| formula | system | theory | remark | result |
|---|---|---|---|---|
| polar orthorhombic (Pca21) ZrO2 with Ti on 6.25% of the cation sites | (001) film at 0% biaxial strain, one quasi-random Zr30Ti2O64 cell, uniform polarization reversal through the tetragonal structure | r2SCAN+rVV10 | not checked against measurements | barrier height for polarization switching 41.2 meV per formula unit; energy of the switched state referenced to the as-built state, dopants staying on the same sites 2.7 meV per formula unit; Ps along c (ΔP/2) 52.6 μC cm⁻² |
| amorphous ZrO2 | reaction Zr-O + NH3 → Zr-NH2 + H-O of one molecule with one Zr-O bond, at one 2.03 Å bond picked for a low transition state, with the attacked Zr bonded to 7 O, and the leaving O to 3 Zr at angles of 106° and 110° to the bond | transition-state theory on r2SCAN+rVV10 | not checked against measurements; a learned potential made the glass; other bonds change too; may be several orders of magnitude too high; the search is unsure in glasses with a metal; the attacked bond doesn't fully break; no tunnelling or back reaction | log10 of the reaction rate per bond in s⁻¹ at 25 °C, in equilibrium with the gas at 1 bar 1.3 |